| compound | symmetry | functional | computed band gap [eV] |
|---|---|---|---|
| TiCu3Al4 | P4/mmm | HSE06 | 0.00 |
| Co2NiMgC | P4/mmm | PBEsol | 0.00 |